Compound  Case  Functional  Calculated band gap Eg [eV]
Pb₂SeTe  2D form, cell parameters taken from Sn₂SeTe  sX-LDA  0.87